Formula & Symmetry & Theory & Mean atomic volume [Å³ per atom] \\
\hline
HgBe3S3Te & R3m & PBEsol & 18.4 \\
tetragonal Pd9InSn2 intermetallic & P4/mmm, no. 123 & r2SCAN & 16.1 \\
cation-ordered orthorhombic zinc titanium nitride & - & PBEsol & 11.8 \\
monoclinic HfZr2SnTe8 (hafnium zirconium tin telluride) & P2/m, no. 10 & rVV10 & 32.4 \\